Simulation summary

* WSSe (space group R3m): r2SCAN+D3(BJ) ΔE relative to the P3m1 ordered structure (13% unlike pairs) -4.469 meV per atom